Simulation summary

At the PET-MAD-S 1.6+D3(BJ) (machine-learned potential) level, Rb2KF3 in C2/c shows a bulk modulus of 34 GPa.